Calculated properties

α-aluminum fluoride, substitutional hafnium on the aluminum site | DD-RSH-CAM (remark: this charge state isn't settled) | minimum Hf–F interatomic distance in charge state +1: 1.96 Å | Hf off-site displacement, q = +1: 0.00 Å | minimum Hf–F interatomic distance in charge state 0: 2.03 Å | Hf off-site displacement, q = 0: 0.01 Å | minimum Hf–F interatomic distance in charge state -1: 1.92 Å | Hf off-site displacement, q = -1: 0.57 Å